Formula, Space group, Method, Remark, Result
bcc Cr(110)/rhombohedral perovskite CsGeI3(11-20) stack, -, r²SCAN+rVV10, -, shortest film–substrate distance 2.47 Å; interface dipole -0.198 eV
Pm-3m CsPbCl3(100) on Fm-3m NaBr(100), -, r²SCAN+rVV10 with HSE06 band edges, -, valence-band edge of CsPbCl3 above that of NaBr 1.97 eV; conduction-band edge of CsPbCl3 above that of NaBr -1.81 eV
orthorhombic FeAl3Si2(110)/orthorhombic SiS2(100) stack, -, r²SCAN+rVV10, -, shortest film–substrate distance 2.33 Å; interface dipole 0.607 eV
Ag-doped Cu at 550 K, -, r2SCAN meta-GGA, -, Gibbs free energy of grain boundary segregation -0.374 eV; grain boundary segregation energy for the lowest-energy site -0.613 eV; change in crystal volume due to one solute atom 6.21 Å3
ordered ZnTe0.5Se0.5, No. 160, r²SCAN+rVV10, -, ρ_calc 5.55 g cm⁻³; ΔE vs. competing phases 31 meV atom⁻¹; cohesive energy 2.79 eV atom⁻¹
Pm-3m MgAg(100) on P21/m PbTi3O7(001), -, r²SCAN+rVV10 with HSE06 band edges, this method failed a lab check: a barrier's change between two metals on one substrate, Schottky barrier Φn 0.525 eV; Schottky barrier Φp 2.76 eV
R-3m CaCN2(01-12) on Fd-3m Si(100), -, r²SCAN+rVV10, -, work of separation per unit area 0.825 J/m^2; shortest film–substrate distance 1.94 Å; interface dipole -2.42 eV
cubic ZrN(100) deposited on TiO2(100) (P42/mnm), -, r²SCAN+rVV10 with HSE06 band edges, this method failed a lab check: a barrier's change between two metals on one substrate, Schottky barrier Φn 0.474 eV; Schottky barrier Φp 2.90 eV
"tetragonal Cu2ZnSiTe4(103)/tetragonal CuInSe2(103) heterointerface, coincidence cell 2", -, r²SCAN+rVV10 with HSE06 band edges, -, valence-band edge of Cu2ZnSiTe4 above that of CuInSe2 0.458 eV; conduction-band edge of Cu2ZnSiTe4 above that of CuInSe2 0.595 eV
HfPb/Al2O3, -, r2SCAN meta-GGA, a learned potential made the glass; this method failed a lab check: effective work function on HfO₂, effective work function 4.11 eV
P-3m1 La2O2Se(0001) on P-3m1 TiS2(0001), -, r²SCAN+rVV10, -, work of separation per unit area 0.427 J/m^2; shortest film–substrate distance 3.04 Å; interface dipole -1.44 eV
"Fm-3m Cu(111) on Pnma PtSi(101), fit 2", -, r²SCAN+rVV10, -, work of separation per unit area 3.09 J/m^2; shortest film–substrate distance 2.37 Å; V_CPD -0.150 eV
"fcc Cu(111)/orthorhombic Ca2Si(100) stack, coincidence cell 2", -, r²SCAN+rVV10, -, shortest film–substrate distance 2.41 Å; interface dipole 3.18 eV
orthorhombic SrV2O6(100)/cubic PbSe(111) heterointerface, -, r²SCAN+rVV10 with HSE06 band edges, -, valence-band edge of SrV2O6 above that of PbSe -3.84 eV; conduction-band edge of SrV2O6 above that of PbSe 0.0551 eV
"hexagonal WN(0001)/fcc Cu(111) stack, coincidence cell 3", -, r²SCAN+rVV10, -, work of separation per unit area 4.77 J/m^2; shortest film–substrate distance 2.48 Å; V_CPD 0.307 eV
cubic BaTe(100)/monoclinic MgWO4(110) stack, -, r²SCAN+rVV10, -, work of separation per unit area 0.509 J/m^2; shortest film–substrate distance 2.55 Å; interface dipole -1.17 eV
hexagonal WB2(0001)/monoclinic V2O5(001) stack, -, r²SCAN+rVV10, this method failed a lab check: work of separation, work of separation per unit area 3.25 J/m^2
fcc Cu(111)/trigonal SrGeTeO6(0001) stack, -, r²SCAN+rVV10, -, shortest film–substrate distance 2.90 Å; interface dipole 0.956 eV
Mo3Ga/ZrO2, -, r2SCAN meta-GGA, a learned potential made the glass, electrode work function (WF) after interface cleavage 4.15 eV; W_sep (unrelaxed) 1.81 J/m^2
cubic K2Pt(110)/cubic InP(110) heterointerface, -, r²SCAN+rVV10 with HSE06 band edges, -, valence-band edge of K2Pt above that of InP -0.400 eV; conduction-band edge of K2Pt above that of InP 0.0427 eV
CF/BiTeCl bilayer, -, r²SCAN+rVV10, -, Eb 10.7 meV/Å²; interlayer distance 2.91 Å
body-centered cubic Li(100)/face-centered cubic Ac(111) stack, -, r²SCAN+rVV10, -, work of separation per unit area 1.04 J/m^2; shortest film–substrate distance 3.45 Å; V_CPD -0.109 eV
Fm-3m Au(100) on I-43d Bi4Ge3O12(110), -, r²SCAN+rVV10, -, shortest film–substrate distance 2.15 Å; interface dipole -0.0772 eV
orthorhombic MgGeN2(100)/tetragonal MgH2(101) stack, -, r²SCAN+rVV10, -, work of separation per unit area 1.64 J/m^2; shortest film–substrate distance 1.02 Å; interface dipole 0.419 eV
cubic SiC2N4(110)/orthorhombic Sb2S3(100) heterointerface, -, r²SCAN+rVV10 with HSE06 band edges, -, valence-band edge of SiC2N4 above that of Sb2S3 -1.91 eV; conduction-band edge of SiC2N4 above that of Sb2S3 1.87 eV
"Cmcm Pd3Te2(110) on Fm-3m Cu(111), fit 4", -, r²SCAN+rVV10, -, work of separation per unit area 2.23 J/m^2; shortest film–substrate distance 2.45 Å; V_CPD -0.0186 eV
BaZnS2, No. 62, r2SCAN meta-GGA, -, net spin moment 0.00 μB/atom
Pd/CdSe(10-10) metal-semiconductor junction, -, r2SCAN meta-GGA, -, interfacial energy 0.496 J/m^2
tetragonal Ba2Nb5O9(001) deposited on B3 AlSb(110), -, r²SCAN+rVV10 with HSE06 band edges, this method failed a lab check: a barrier's change between two metals on one substrate, Schottky barrier Φn 0.584 eV; Schottky barrier Φp 0.970 eV
single-layer GeSe contacted by Al(110), -, r²SCAN+rVV10, the sheet didn't stay whole, Wad (unrelaxed) 1.30 J/m^2; interlayer distance 2.51 Å; contact work function 4.10 eV; change in vacuum level upon adsorption of the 2D material 0.0814 eV
P63/mmc BaAgSb(10-12) on Pnma Ca2SiO4(110), -, r²SCAN+rVV10 with HSE06 band edges, -, valence-band edge of BaAgSb above that of Ca2SiO4 3.12 eV; conduction-band edge of BaAgSb above that of Ca2SiO4 -2.46 eV
"face-centered cubic Pt(111)/tetragonal FeNi(101) stack, coincidence cell 2", -, r²SCAN+rVV10, -, work of separation per unit area 4.84 J/m^2; shortest film–substrate distance 2.41 Å; V_CPD 0.712 eV